Calculated properties

Fe3RhCo2 in No. 51 | DFT (LDA) | density of electronic states g(E) within roughly 0.4 eV on either side of the Fermi level 0.903 states/eV per atom | spin polarization P close to the Fermi level -56.36 % | largest on-site spin moment 2.932 μ_B
Ti7C3N4 in R3m | vdW-DF-C09 | density of electronic states g(E) within roughly 0.4 eV on either side of the Fermi level 0.318 states/eV per atom